First-principles data

GGA-PBEsol predicts that Sr<sub>2</sub>TiO<sub>4</sub>:Pb (Ruddlesden-Popper structure, 2 Pb in place of Sr per 4 f.u.) (lowest arrangement found, stress-free, space group P-1) (remark: not checked against measurements) has a computed band gap E<sub>g</sub> of 1.4 eV. ωB97M-V/SMD//B3LYP-D4 predicts that the second intermediate in the aqueous cleavage of the Si-N bond of Si(NH2)2(OH)-NHSiH3 (a cluster model of silicon nitride) by two HF (3 further explicit waters, etchant at 1 mol/L, its parts already together, associative path; at this point: adduct) has a WBI(Si–N_leaving) of 0.80, an IAO net charge q(Si) of the central atom of 1.84 e, an intrinsic atomic orbital (IAO) charge of the departing nitrogen of -1.18 e and a bond order (Wiberg) of the new Si–F linkage of 0.49. r²SCAN+rVV10 gives the reaction Si-C + H2O → Si-OH + H-C of one molecule with one Si-C bond in SiCO glass without hydrogen (carbon content 9 at.%, represented by Si<sub>42</sub>C<sub>10</sub>O<sub>64</sub>) (at one 2.05 Å bond picked for a low transition state, with the attacked Si bonded to 2 O and 2 C, and the leaving C to 4 Si at angles of 100°, 101° and 113° to the bond) (remark: this method missed its lab check on reaction energies; the glass is a bond-switching model) a reaction Gibbs energy at 25 °C and 1 bar partial pressure of each gas of -0.49 eV, a reaction Gibbs energy at 400 °C and 1 bar partial pressure of each gas of 0.17 eV and a reaction Gibbs energy at 900 °C and 1 bar partial pressure of each gas of 1.02 eV. ωB97M-V//ωB97X-D3(BJ) gives the gas-phase dissociation In(SiMe3)Cl2 → InCl2 + SiMe3 (remark: not checked against measurements) a dissociation energy at 0 K of 2.92 eV. rev-vdW-DF2 predicts that P2(ads) on Ru(10-15) (remark: some starts fell apart, so it may be short-lived) has a nearest surface Ru distance from adsorbate P of 2.33 angstrom and a P–P bond length in the adsorbate of 2.31 angstrom. r²SCAN-D4//ωB97X-D3(BJ) (ωB97X-V for some structures) predicts that the exit-channel complex of the gas-phase MoF5 + AlCl3 → MoClF4 + AlCl2F ligand exchange (2S+1 = 2) (remark: not checked against measurements) has a H<sub>rel</sub> (298 K, separated reactants as zero) of -184.5 kJ mol⁻¹. r²SCAN predicts that triclinic Ta<sub>6</sub>S (space group No. 2) (r2SCAN structure, axes a < c < b) has a ρ<sub>0λ</sub> from the directionally averaged conductivity in the constant-mean-free-path approximation of 31.1 ×10⁻¹⁶ Ω m². HSE06+rVV10 on r²SCAN+rVV10 geometries predicts that single Co atom on freestanding monolayer 1H-WSe<sub>2</sub> with a V_W defect (remark: the same calculation in r2SCAN+rVV10 missed its lab check) has an E<sub>sheet</sub> + E<sub>free</sub> atom − E<sub>sheet</sub>+atom at the most stable site of 6.47 eV and an energy of the lowest-energy site referenced to the adatom on the pristine sheet of -5.68 eV. GGA-PBEsol predicts that wurtzite-type AlN with scandium substituted on 41.7% of the cation sites ((0001) film at +3% biaxial strain, one quasi-random Al28Sc20N48 cell) (remark: not checked against measurements) has a lattice constant a of 3.418 angstrom and a unit-cell dimension along the c axis of 4.535 angstrom. r²SCAN predicts that a vacant O site near the boundary between HfO<sub>2</sub>/SiO<sub>2</sub> and a Si<sub>0.75</sub>Ge<sub>0.25</sub>(001) layer constrained to the in-plane Si lattice constant (2.6 Å into the amorphous SiO2 from interface 1, the upper (001) face of Si0.75Ge0.25 against SiO2, total charge 0, reaction: among the atoms of Si-Si + H2, a step that breaks H-H and forms Hf-O, Si-H and Si-H) (remark: one path at one site in one model; a more direct path may be much lower; not checked against measurements) has a transition-state energy relative to the isolated neutral site and gas-phase H<sub>2</sub> of 1.72 eV. CCSD(T)//ωB97X-D3(BJ) gives the reaction Al(SiH<sub>3</sub>)Cl(g) + e⁻ → Al(SiH<sub>3</sub>)⁺(g) + Cl(g) + 2e⁻ (remark: not checked against measurements) a thermodynamic energy threshold E<sub>thr</sub> at 0 K of 11.18 eV. CCSD(T) with measured sublimation enthalpies and rev-vdW-DF2's formation energy of the solid predicts that the reaction Ir(CH2CHCH2)3(g) + AlI3(g) + 3/2 H2(g) → IrAl(s) + 3 CH3CHCH2(g) + 3/2 I2(g) has an enthalpy change of the reaction at 298 K of -0.49 eV. ωB97M-V//ωB97X-D3(BJ) gives the gas-phase dissociative electron attachment e⁻ + AlMe(OMe)2 → AlMe(OMe)⁻ + OCH3 (remark: not checked against measurements) a thermodynamic energy threshold E<sub>thr</sub> at 0 K of 3.80 eV. DFT-LDA gives wurtzite GaN with Mg on 16.7% of the cation sites and Ti on 16.7% of the cation sites ((0001) film at 0% biaxial strain, one quasi-random Ga32Mg8Ti8N48 cell) (remark: the same calculation in HSE06 missed its lab check) a computed band gap E<sub>g</sub> (counting any defect levels) of 1.5 eV. r²SCAN gives rhombohedral Li<sub>2</sub>Si (space group No. 166) (r2SCAN structure) a ballistic-limit conductance per cross-sectional area, current crossing the (0001) plane of 0.190 ×10¹⁵ S/m², a ballistic-limit conductance per cross-sectional area, current crossing the (10-10) plane of 0.389 ×10¹⁵ S/m², a ballistic-limit conductance per cross-sectional area, current crossing the (11-20) plane of 0.383 ×10¹⁵ S/m² and a ballistic-limit conductance per cross-sectional area, current crossing the (10-11) plane of 0.383 ×10¹⁵ S/m². r²SCAN predicts that an In atom (bonded to 4 O; to 5 O without the defect; 2.63 Å from the defect) at an O vacancy (charge 0; the missing O was bonded to 2 In, 1 Ga and 1 Zn; nearest metals Zn at 1.7 Å, Ga at 1.7 Å, In at 2.6 Å, In at 3.0 Å and In at 3.7 Å) in In-Ga-Zn oxide (amorphous, 3:2:1 metal atomic ratio) (remark: such values missed their lab check, which had only other elements; a learned potential made the glass) has a ¹¹⁵In nuclear quadrupole coupling constant (C_Q) of -382 MHz and an electric field gradient asymmetry parameter of 0.13. r²SCAN + transition-state theory gives amorphous InGaZnO<sub>4</sub> with an O vacancy, quenched at a rate of 270 K/ps (remark: a learned potential made the glass; not checked against measurements) a sample-to-sample standard deviation of the diffusion activation energy, charge +2, 100–400 °C of 0.26 eV. r²SCAN predicts that interstitial O in monoclinic HfO2 (space group P21/c) (charge -2, atom: O with 3 Hf at 2.07 to 2.17 Å and 5 O at 2.34 to 2.60 Å, part of the defect) has a ground-state Bader charge of O of -1.28 e. ωB97X-D3(BJ) predicts that gaseous CrOF2⁺ (doublet, cation of: difluorooxochromium) has a net atomic charge of chromium in the Hirshfeld scheme of 1.22 e, a net atomic charge of oxygen in the Hirshfeld scheme of -0.03 e, a Hirshfeld charge on each F atom of -0.09 e, a spin population (Hirshfeld) of the chromium atom of 1.11, a spin population (Hirshfeld) of the oxygen atom of -0.20 and a Hirshfeld spin density on each fluorine atom of 0.04. r²SCAN+rVV10 gives B2H6 adsorbed on amorphous SiO2 with 4.1 OH per nm² (coverage 0.69 per nm², intact) (remark: one small patch, and a learned potential made the glass; the surface is metastable, as it has a lower form) a total Bader charge summed over the adsorbate atoms, net of nuclear charge of 0.02 e and a vacuum level shift upon adsorption of -0.07 eV. r²SCAN+rVV10 gives the reaction SiH(NMe2)3 → Si(NMe2)3* + H* (SiH(NMe2)3 = tris(dimethylamino)silane) at a full inhibitor layer of (dimethylamino)trimethylsilane (bound by SiMe3(NMe2) → SiC5H14N* + ½ H2; 2.0 per nm²) on clean (110) surface of tungsten (1.48 nm² cell) (remark: not checked against measurements; from a constrained structure, not a true saddle) an apparent activation energy relative to the separated reactants of 0.99 eV and a transition-state energy relative to the adsorbed state of 1.61 eV. harmonic transition-state theory on rev-vdW-DF2 predicts that the loss of one H atom from adsorbed CNH to the Al/Sc-terminated Al<sub>3</sub>Sc(111) surface, leaving CN* and H* (remark: this method missed its lab check on barriers; the surface itself rearranges) has a common logarithm of the rate constant of the back reaction in s⁻¹ per site, at 300 °C and unit coverages of 1.1. optB88-vdW//rev-vdW-DF2 predicts that the reaction MoCpCl2* → MoCpCl* + Cl* on Mo(110) (remark: this method puts whole depositions too far uphill) has a reaction energy for separately adsorbed reactants and products of -0.67 eV. transition-state theory on r²SCAN+rVV10 predicts that the reaction [C4H9S]* + HfCpCl3 → Cl* + [C4H9S]Hf(C5H5)Cl2 (HfCpCl3 = trichloro(cyclopentadienyl)hafnium) at a full inhibitor layer of butanethiol (bound by BuSH → C4H9S* + ½ H2; 6.1 per nm²), less one molecule per cell, on clean (111) surface of copper (1.48 nm² cell, gas at 10 Pa) (remark: not checked against measurements; from a constrained structure, not a true saddle; the top may be a constrained point on the way into the layer; with estimated vibrations) has an Arrhenius activation energy referenced to the adsorbed state at 250 °C of 1.79 eV, a log10 of the prefactor of the reaction from the adsorbed state in s⁻¹ at 250 °C of 12.7, a log10 of the first-order rate constant for reaction of the adsorbed species, in s⁻¹, at 250 °C of -4.5 and a log10 γ (γ = reaction probability per collision) at 250 °C of -17.8.